reaction Si2H6* → 2 SiH3* on Ru(10-15) precovered with 2.4 Me-amd per nm², 1.69 nm² cell, Me-amd: N,N'-dimethylacetamidinate by harmonic transition-state theory on r2SCAN+rVV10//rev-vdW-DF2 (remark: the same calculation in rev-vdW-DF2 missed its lab check on clean surfaces' barriers; the barrier may be far too high, as the path may not begin at the reactant's lowest pose; any barrier to entering the layer is left out; only an estimate, as no saddle converged) => log10 of the reaction probability per collision from the gas (300 °C, if the layer doesn't block it) 0.0
surface step AlH3(N(CH3)3)* → N(CH3)3* + AlH3* on I-precovered Mo(110) (5.3 I per nm²), cell cross-section 1.12 nm^2 by harmonic transition-state theory on r2SCAN+rVV10//rev-vdW-DF2 (remark: the same calculation in rev-vdW-DF2 missed its lab check on clean surfaces' barriers; the layer rearranges into a higher form than its reference, and a lower one may exist; no saddle, and the path may rise further; may be too fast, as any rise to the separated fragments isn't counted) => log10 of the reaction probability per collision from the gas (300 °C, if the layer doesn't block it) 0.0
bond-breaking step HCOOH* → COOH* + hydrogen adatom on rhodium (111) with a preadsorbed PF3 density of 3.0 nm⁻², cell cross-section 1.01 nm^2 by harmonic transition-state theory on optB88-vdW//rev-vdW-DF2 (remark: the same calculation in rev-vdW-DF2 missed its lab check on clean surfaces' barriers; any barrier to entering the layer is left out) => log10 of the reaction probability per collision from the gas (300 °C, if the layer doesn't block it) -0.4
bond cleavage in CH3CH(CH3)OH* yielding CH3CH(CH3)O* and H* on the (111) facet of Ir after preadsorption of 1.9 C5H4Et per nm², cell cross-section 1.61 nm^2 by harmonic transition-state theory on RPBE//rev-vdW-DF2 (remark: any barrier to entering the layer is left out; may be too fast, as any rise to the separated fragments isn't counted) => log10 of the reaction probability per collision from the gas (300 °C, if the layer doesn't block it) -11.6